Calculated properties

Cr4GeS8 in F-43m | DFT-r2SCAN | shear modulus 40 GPa | Young's modulus 99 GPa
TiV2 in I4/mmm | DFT-PBEsol | shear modulus 37 GPa | Young's modulus 104 GPa